Calculated properties

pristine tungsten (110) substrate, surface W atom (bonded to 10 W, and to C of the adsorbate; 0.1 Å above the adsorbate-free surface's top heavy atom) beside intact adsorbed pyridine, at a coverage of 0.88/nm² by RPBE ΔSCF on r²SCAN+rVV10 geometries (remark: its lab check passed, but had no case like this) -> core-level W 4f7/2 binding energy (from the Fermi level, calibrated to one measured line) 31.30 eV, core-level W 4f7/2 binding-energy shift (relative to the substrate's own line) -0.09 eV
the reaction SiH2CH3* → CH3* + SiH2* on Si-terminated IrSi(011) (axes b < a < c) by optB88-vdW//rev-vdW-DF2 (remark: the same calculation in rev-vdW-DF2 missed its lab check) -> activation barrier from the adsorbed reactant 0.93 eV